Computed values

* orthorhombic PbSn3TeSe3 in Amm2: DFT (PBEsol) mean distance from Se to its 6 nearest neighbours 3.022 Å
* Mg6Te5Se in C2/m: HSE06 hybrid DFT mean distance from Se to its 6 nearest neighbours 2.809 Å, mean distance from Te to its 6 nearest neighbours 2.955 Å
* monoclinic ordered MgSe0.5S2.5 in C2/c: r2SCAN meta-GGA mean distance from Se to its 6 nearest neighbours 2.635 Å
* monoclinic In4Ga4SeSTe6 in Pm: DFT (PBEsol) mean distance from Se to its 6 nearest neighbours 2.842 Å, mean distance from S to its 6 nearest neighbours 2.776 Å
* Pb4Sn2Te5Se in C2/m: HSE06 hybrid DFT mean distance from Se to its 6 nearest neighbours 3.092 Å, mean distance from Te to its 6 nearest neighbours 3.227 Å